Simulation summary

formula  system  method  remark  result
a-Si<sub>3</sub>N<sub>4</sub> with 4.3 NH<sub>2</sub>/nm² and 4.3 NH/nm²  reaction N-H* + Ru(PhEt)(Et-chd) → N-Ru(Et-chd)(PhEt·H)* (Ru(PhEt)(Et-chd) = (1-ethyl-1,4-cyclohexadiene)(ethylbenzene)ruthenium) at a full inhibitor layer of acetic acid (bound by AcOH + NH2* → C2H3O2* + NH3; 4.3 per nm²), 1.16 nm² supercell  ωB97M-V//r2SCAN+rVV10  not checked against measurements; its edge-sharing tetrahedra may be unusually reactive; one patch of a glass that a learned potential made; the slab has a lower form  ΔE‡ relative to the separated reactants 2.50 eV; shift of the transition-state energy by the inhibitor, inhibited less uninhibited surface, each at its best site 1.21 eV; reaction energy to the adsorbed products, relative to the separated reactants 2.06 eV
methylated amorphous SiO2 (a model of SiOCH), with 2.8 Si-CH3 and 1.4 OH per nm²  reaction O-H* + Ru(dmpd)2 → O-Ru(dmpd)* + Hdmpd (Ru(dmpd)2 = bis(2,4-dimethylpentadienyl)ruthenium) at a full inhibitor layer of acetic acid (bound by AcOH + OH* → C2H3O2* + H2O; 0.7 per nm²), 1.45 nm² cell  HSE06-D3(BJ)//r2SCAN+rVV10  not checked against measurements; a higher saddle may lie on the way; from a constrained structure, not a true saddle; one patch of a glass that a learned potential made; the slab may have a lower form; the true top may be higher  ΔE‡ relative to the separated reactants 2.00 eV; transition-state energy relative to the adsorbed state 2.72 eV; shift of the transition-state energy by the inhibitor, inhibited less uninhibited surface, each at its best site 1.64 eV
clean W(110) surface  reaction Mo(cht)(CO)3 → C10H7MoO3* + H* (by C-H scission; Mo(cht)(CO)3 = tricarbonyl(cycloheptatriene)molybdenum) at a full inhibitor layer of acetic acid (bound by AcOH → C2H3O2* + ½ H2; 7.4 per nm²), 1.48 nm² supercell  rev-vdW-DF2//r2SCAN+rVV10  not checked against measurements; from a constrained structure, not a true saddle; the inhibitors move aside, over an unknown barrier  ΔE‡ relative to the separated reactants 6.96 eV; transition-state energy relative to the adsorbed state 7.53 eV; shift of the transition-state energy by the inhibitor, inhibited less uninhibited surface, each at its best site 12.21 eV
clean Ru(0001) surface  reaction [C2H3O2]* + AlMe2(OiPr) → Me* + [C2H3O2]AlMe(OiPr)* (AlMe2(OiPr) = isopropoxodimethylaluminium) at a full inhibitor layer of acetic acid (bound by AcOH → C2H3O2* + ½ H2; 7.6 per nm²), 1.57 nm² supercell  rev-vdW-DF2//r2SCAN+rVV10  not checked against measurements  ΔE‡ relative to the separated reactants 1.01 eV; transition-state energy relative to the adsorbed state 1.84 eV; reaction energy to the adsorbed products, relative to the separated reactants -0.48 eV
OH-terminated amorphous HfO<sub>2</sub> (6.7 OH nm⁻²)  reaction O-H* + WCl5 → O-WCl4* + HCl, 1.19 nm² supercell  r2SCAN+rVV10  this method missed its lab check on barriers; a higher saddle may lie on the way; one patch of a glass that a learned potential made; other bonds change too; the saddle may be that of another motion  ΔE‡ relative to the separated reactants -2.05 eV
amorphous Al2O3 with 7.2 OH per nm²  reaction O-H* + MoCp2H2 → O-MoH2(C5H5)* + CpH (MoCp2H2 = bis(cyclopentadienyl)dihydridomolybdenum) at a full inhibitor layer of (dimethylamino)trimethylsilane (bound by SiMe3(NMe2) + H* → SiC3H9* + C2H7N; 2.7 per nm²), less one molecule per cell,, 1.11 nm² cell  ωB97M-V//r2SCAN+rVV10  not checked against measurements; one patch of a glass that a learned potential made; the slab has a lower form  ΔE‡ relative to the separated reactants 1.66 eV; transition-state energy relative to the adsorbed state 2.66 eV; shift of the transition-state energy by the inhibitor, inhibited less uninhibited surface, each at its best site 0.73 eV; reaction energy to the adsorbed products, relative to the separated reactants 0.73 eV; reaction energy from the separated reactants to the separated products 0.72 eV